* LiLaS₂ in P2₁/c: r²SCAN rms displacement of S along the a axis at 298 K 0.093 Å, b-axis RMS displacement of S at 298 K 0.092 Å, u_rms of S along c at 298 K 0.100 Å
* tin sesquioxide in R3̄, T = 600 K: r2SCAN+rVV10 median mean free path of heat-carrying phonons 81 nm, median group speed of heat-conducting phonon modes 2.9 km/s, median lifetime of heat-carrying phonons 26 ps
* Y₂AgP₂O in C2/m: HSE06+SOC thermopower S at 300 K (undoped, direction of third-highest electrical conductivity) 724 uV/K, thermopower S at 600 K (undoped, direction of third-highest electrical conductivity) 461 uV/K, thermopower S at 900 K (undoped, direction of third-highest electrical conductivity) 376 uV/K
* thallium(III) selenide in C2/c: r2SCAN+rVV10 (remark: has imaginary modes; without LO-TO splitting) ω_max(Γ) 245 1/cm